{"compound": "Ca4SnTe5", "space_group": "I4/mmm", "system": "Sr substituting for Ca (site 1 of 2), 12.5% Sr", "method": "HSE06", "remark": "doubtful: differences from other cells or methods may come from unequal k-meshes, smearings or other settings", "calculated largest energy gap near the Fermi level [eV]": 1.180, "calculated occupied-unoccupied gap [eV]": 1.180}
{"compound": "NaCd4P3", "space_group": "R-3m", "method": "HSE06", "calculated direct band gap [eV]": 0.654}
{"compound": "PbCdSn2Se4", "space_group": "P-1, No. 2", "system": "neutral Se vacancy (VSe) (next to 1 Cd, 2 Pb and 3 Sn), 32-atom supercell", "method": "r²SCAN", "avg. 1NN radial relaxation around the defect (+ outward, − inward) [Å]": -0.252, "greatest distance moved by any host atom [Å]": 1.147}
{"compound": "CaPt2Au4", "space_group": "I4/mmm, No. 139", "method": "GGA-PBEsol", "average volume per atom [Å³ per atom]": 18.1}
{"compound": "Au2Pd3Sn2", "space_group": "C2/m", "system": "(001) surface, 6.5 Å film", "method": "PET-OMAD-S (machine-learned potential)", "surface energy per unit area [J/m^2]": 1.01}
{"compound": "Y4RuCu3(110)", "space_group": "P4/mmm, No. 123", "system": "thickness t = 7.2 Å", "method": "r²SCAN", "mean density of states in a window of roughly ±0.2 eV centred on EF [states/eV per atom]": 0.764}
{"compound": "Mg3Zr2Ga3", "space_group": "Pmmm, No. 47", "system": "Cd dopant on a Mg site (CdMg) (site 1 of 3), on 1 of 12 sublattice sites", "method": "r²SCAN", "lattice constant a [Å]": 4.043, "b lattice parameter [Å]": 4.224, "lattice parameter c [Å]": 8.710, "doped-site bond distance d_avg, averaged over the 12 nearest neighbours [Å]": 2.996, "change in average atomic volume [%]": -0.059}
{"compound": "Au3Sb2(10-11)", "space_group": "P-3m1, No. 164", "system": "thickness t = 9.5 Å", "method": "SCAN+rVV10", "work function Φ [eV]": 4.51}
{"compound": "hexagonal WSi2", "space_group": "P6_222, No. 180", "method": "r2SCANh", "calculated largest energy gap near the Fermi level [eV]": 0.543, "calculated occupied-unoccupied gap [eV]": 0.543, "expt.": "WSi2 (hexagonal, P6222): band gap = 0.4 eV (film, from temperature dependence of resistivity, resistivity versus temperature)"}
{"compound": "full-Heusler MnCo2Al", "system": "Si dopant on an Al site (SiAl), on 1 of 8 sublattice sites", "method": "r²SCAN", "lattice constant a [Å]": 5.650, "doped-site bond distance d_avg, averaged over the 8 nearest neighbours [Å]": 2.397, "change in average atomic volume [%]": -0.602}
{"compound": "CsK2YI6", "space_group": "R3, No. 146", "system": "neutral Cs on the K site (CsK) (site 2 of 2), 30-atom supercell", "method": "CAM-B3LYP", "calculated largest energy gap near the Fermi level [eV]": 7.568, "calculated occupied-unoccupied gap [eV]": 7.568}
{"compound": "chalcopyrite CuInS2", "space_group": "I-42d, No. 122", "system": "Fe dopant on an In site (FeIn), on 1 of 8 sublattice sites", "method": "GGA-PBEsol", "remark": "doubtful: the moment doesn't fit the electron count, so bands are partly filled on this k-mesh", "total magnetization of the cell [μB]": 4.772, "largest single-site spin moment (m_max) [μB]": 3.277}